Calculations on MgS2Zn in R-3m with DFT (LDA) yield a softest optical mode frequency at q = 0 (negative if unstable) of 77.94 cm^-1.
Calculations on MoTa7 in Cmmm (-2.4% equibiaxial strain in (010)) with DFT (r2SCAN) yield a softest optical mode frequency at q = 0 (negative if unstable) of 96.84 cm^-1.